DFT results

According to GGA-PBEsol, a neutral Te-on-Zn antisite in MgZnTe2 (P3m1) (36-atom cell) has a mean outward displacement of first-shell atoms from the defect site of 0.316 Å and a maximum change in position of a host atom of 0.425 Å.

According to GGA-PBEsol, Pb replacing Ti (site 2 of 2) in Ti2CaS4 (P2/m, No. 10) (x_Pb = 12.5%) has a N(E) within ~0.4 eV of E_F of 0.503 states/eV per atom.